WGeSi(110) surface (I4mm), 13.9 Å film by optB86b-vdW → D(E) averaged from about 0.2 eV below to about 0.2 eV above EF 0.579 states/eV per atom
IrNiSi₂(100) surface (Pmn2₁), 5.2 Å film by LDA → D(E) averaged from about 0.2 eV below to about 0.2 eV above EF 0.423 states/eV per atom
Cu₂Zn (Cmcm) by revPBE+D3(BJ) → D(E) averaged from about 0.2 eV below to about 0.2 eV above EF 0.258 states/eV per atom
YCI (C2/m) by r2SCAN+rVV10 → D(E) averaged from about 0.2 eV below to about 0.2 eV above EF 0.292 states/eV per atom
ZrWC₂(112̄0) surface (P6̄m2), 4.6 Å film by PBEsol → D(E) averaged from about 0.2 eV below to about 0.2 eV above EF 0.805 states/eV per atom
Hf₃As₂S₃(101̄0) surface (P6̄2m), 18.5 Å film by PBE → D(E) averaged from about 0.2 eV below to about 0.2 eV above EF 0.140 states/eV per atom
Hf3C2N (I4/mmm) by r2SCAN → D(E) averaged from about 0.2 eV below to about 0.2 eV above EF 0.178 states/eV per atom
TaC(110) surface (F4̄3m), 8.4 Å film by PW91 → D(E) averaged from about 0.2 eV below to about 0.2 eV above EF 0.327 states/eV per atom
eta-AuSn₄(001) surface (Ccce), 9.8 Å film by PBEsol → D(E) averaged from about 0.2 eV below to about 0.2 eV above EF 0.448 states/eV per atom
D022 TaAl₃(100) surface (I4/mmm), 9.7 Å film by rSCAN → D(E) averaged from about 0.2 eV below to about 0.2 eV above EF 0.408 states/eV per atom
Pt₂GeSi (P2₁/m) by BLYP → D(E) averaged from about 0.2 eV below to about 0.2 eV above EF 0.263 states/eV per atom
CaBi₂(001) surface (Cmcm), 4.5 Å film by PBEsol → D(E) averaged from about 0.2 eV below to about 0.2 eV above EF 0.821 states/eV per atom
NbN, (112̄0)-oriented film, about 9 Å thick, with Sc for the outermost Nb by PBEsol → D(E) averaged from about 0.2 eV below to about 0.2 eV above EF 0.393 states/eV per atom
CoAl6 (Immm) by PBEsol → D(E) averaged from about 0.2 eV below to about 0.2 eV above EF 0.336 states/eV per atom
InBi(001) surface (P4/nmm), 20.1 Å film by LDA (remark: doubtful) → D(E) averaged from about 0.2 eV below to about 0.2 eV above EF 0.295 states/eV per atom
FeB-type LaSi(010) surface (Pnma), 5.9 Å film by PBEsol → D(E) averaged from about 0.2 eV below to about 0.2 eV above EF 1.068 states/eV per atom